Computed values

RPBE run on lone Ti ad-atom on Co(0001) finished: shortest adatom–Co bond length at the global-minimum site = 2.27 angstrom, adsorption height at the most stable site, measured from the clean surface's topmost atom = 1.71 angstrom, Bader charge at the most stable site = 0.94 e, adatom local spin magnetic moment, magnitude, by Hirshfeld analysis at the energetically most favorable site = 1.14 μB